Ta2VRh in P4/mmm by r2SCAN => shortest Ta–V distance 2.70 Å, shortest Ta–Rh distance 2.76 Å
C20H26CoF8N4O10 in P-1 by r2SCAN+rVV10 => shortest H–O distance 0.99 Å, shortest H–C distance 1.08 Å, shortest C–O distance 1.24 Å, shortest N–C distance 1.33 Å, shortest C–F distance 1.36 Å, shortest Co–O distance 2.06 Å